With r2SCAN+rVV10, we obtain for O-adsorbed TiN(100) (θ = 8.4 O/nm², initially adsorbate-free surface) (0.71 nm² cell) (remark: a rebuilt layer, which a real surface needn't reach; the slab may be too thin) a mean Bader charge (added O bonded to 2 Ti) of -1.10 e and a mean O-Ti bond length (added O bonded to 2 Ti) of 1.834 Å.
With LC-ωPBE-D3(BJ)/SMD//B3LYP-D4, we obtain for the aqueous cleavage of the Ge-Sn bond of GeF3-SnH3 (a cluster model of GeSn) by water (3 further explicit waters, in pure water, associative path) (remark: this method missed its lab check; the change with temperature is unreliable) a log10 of the Eyring rate per bond in s⁻¹ (80 °C, in pure water) of -15.5 and a log10 of the Eyring rate per bond in s⁻¹ (160 °C, in pure water) of -12.1.
With HISS, we obtain for the V_O defect in orthorhombic hafnium oxide (Pca21) (on the O site with 4 Hf neighbours at a mean 2.18 Å, net spin 1 μB at charge +1 and 0 μB at charge 0, in a metastable form at charge +1) (remark: such values missed their lab check) an emission width at 0 K (electron capture at charge +1) of 0.49 eV and an emission width at 0 K (hole capture at charge 0) of 0.50 eV.
With DFT-PBEsol, we obtain for Zr-doped wurtzite AlN with Zr on 6.25% of cation sites and charge-compensating vacancies on 2.08% of cation sites ((0001) film at -1% biaxial strain, one quasi-random Al44Zr3N48 cell, single domain) (remark: the same calculation in r2SCAN+rVV10 missed its lab check) a piezoelectric constant d33,f of a clamped film (along its normal) of 6.82 pm/V.
With HSE06 on r2SCAN geometries, we obtain for an O atom (bonded to 2 In and 2 Zn at 1.93 to 2.24 Å) in a-InZnO (In:Zn = 1:1) (defect-free, quenched sample 4) (remark: such values missed their lab check; a learned potential made the glass) a quadrupole coupling C_Q of ¹⁷O of -1.92 MHz.
With r2SCAN molecular dynamics, we obtain for the recoil ejection of Si(CH3)2 from the surface of amorphous SiO2 with 4.1 Si-CH3 per nm² (kick along the outward normal to the group Si(CH3)2 as a whole, which has 2 Si-O bonds to the surface and whose Si lies 2.64 Å below the highest atom, 1.45 nm² cell at 0 K, one trajectory after a recoil of 15.83 eV) (remark: a learned potential made the glass) a magnetic moment within the Si(CH3)2's atomic spheres (at 7.45 fs) of 0.00 μB, a magnetic moment within the Si(CH3)2's atomic spheres (at 15.94 fs) of 0.00 μB, a magnetic moment within the Si(CH3)2's atomic spheres (at 24.02 fs) of 0.00 μB, a magnetic moment within the Si(CH3)2's atomic spheres (at 35.1 fs) of 0.00 μB, a magnetic moment within the Si(CH3)2's atomic spheres (at 46.32 fs) of 0.00 μB and a magnetic moment within the Si(CH3)2's atomic spheres (at 57.96 fs) of 0.00 μB.
With LC-ωPBE-D3(BJ)/SMD//B3LYP-D4, we obtain for HF-mediated In–N bond scission in aqueous [In(OH)3–NH2]⁻ (cluster model for InN in alkaline media) (3 further explicit waters, etchant at 1 mol/L, a path on which the metal first binds the new group) (remark: this method missed its lab check; the change with temperature is unreliable; the metal has fewer neighbors than in many solids, so may react far more easily than its film; the metal may hold too few waters; ωB97M-V's barriers on metals are below measured ones) a log10 of the Eyring rate per bond in s⁻¹ (80 °C, 1 mol/L of etchant) of 7.1.
With CCSD(T)//ωB97X-D3(BJ), we obtain for gaseous TeCl3 (name: tellurium trichloride) an adiabatic electron affinity of 3.79 eV.
Calculations on the reaction MoCp(CO)2(NO)* + O* → Mo(CO)2(NO)* + cyclo[CH(O)CHCHCHCH]* on Mo(321) with harmonic transition-state theory on r2SCAN+rVV10//rev-vdW-DF2 (remark: the same calculation in rev-vdW-DF2 missed its lab check on barriers; only an estimate, as no saddle converged) yield a log10 of the forward rate constant in s⁻¹ (200 °C, per site at unit coverages) of -54.6, a log10 of the forward rate constant in s⁻¹ (300 °C, per site at unit coverages) of -42.3, a log10 of the forward rate constant in s⁻¹ (400 °C, per site at unit coverages) of -33.7 and a log10 of the backward rate constant in s⁻¹ (300 °C, per site at unit coverages) of -33.0.
With rev-vdW-DF2, we obtain for the reaction Ta(HN(CH3)2)(N(CH3)2)N* → Ta(N(CH3)2)N* + HN(CH3)2* on N-terminated ε-TaN(10-11) (remark: this method missed its lab check) an activation barrier from the adsorbed reactant of 1.25 eV.
With DFT-HSE06, we obtain for H_i-O_i in β-silicon nitride (net spin 1 μB at charge -2 and 0 μB at charge -3, in a metastable form at charge -3) (remark: one charge is never the lowest (negative U); the pair isn't bound at some charges; such barriers missed their lab check, and real ones can be far lower) a classical capture barrier from the configuration-coordinate curves (electron capture at charge -2) of 0.41 eV.
With DFT-r2SCAN, we obtain for the (10-12) twin boundary in WC-type MoP a shortest Mo-Mo distance of 2.91 Å, a shortest Mo-P distance of 2.36 Å and a shortest P-P distance of 2.84 Å.
Calculations on CH3C(CH2)OH* → CH2C(CH2)OH* + H* on Ni(111) with r2SCAN+rVV10//rev-vdW-DF2 (remark: the same calculation in rev-vdW-DF2 missed its lab check) yield an activation barrier from the adsorbed reactant of 0.73 eV and an energy of the transition state relative to the gas-phase reactant of -0.56 eV.
Calculations on the aqueous-phase reaction of H3PO4 with InCl2(SbH2)(H2O) to form P(O)(OH)2(OInCl2(H2O)) and SbH3 (undissociated molecules at 1 mol/L in pure water, no explicit solvent) with r2SCAN-D4/SMD//B3LYP-D4 (remark: checked against only a few measurements) yield a Gibbs energy of reaction at 25 °C of 28.3 kJ/mol.
Calculations on the gas-phase reaction SeH(OMe) → SeH2 + HCHO with ωB97M-V (remark: not checked against measurements) yield an activation enthalpy at 298 K (one step) of 267.8 kJ/mol, a Gibbs energy of activation at 298 K and 1 bar (one step) of 272 kJ/mol, a Gibbs energy of activation at 500 K and 1 bar (one step) of 275 kJ/mol, a Gibbs energy of activation at 700 K and 1 bar (one step) of 278 kJ/mol and an activation entropy at 298 K and 1 bar (one step) of -14 J/(mol K).
With DFT-HSE06, we obtain for Pd substituting for Mo in free-standing monolayer 2H-MoSe2 (remark: such sites, shapes and spins missed their lab check) a net spin moment (charge +1) of 3 μB, a distance from the Pd atom to its nearest neighbour, Se (charge +1) of 2.45 Å, a Bader charge of the Pd atom (charge +1) of 0.08 e, a distance from the Pd atom to its nearest neighbour, Se (charge 0) of 2.42 Å, a Bader charge of the Pd atom (charge 0) of 0.10 e and a distance from the Pd atom to its nearest neighbour, Se (charge -1) of 2.42 Å.